First-principles data

Compound	Space group	Method	V/N [Å3/atom]
Ag2CaIn	I4/mmm, tetragonal	MACE-MPA-0 (machine-learned potential)	22.1
pyrite-type N2Sn	-	WC	11.0
As2La3Se	C2/m, monoclinic	r²SCAN+SOC	29.3
ordered Na0.5Li0.5TaS2	P-3m1, trigonal	PBEsol	16.3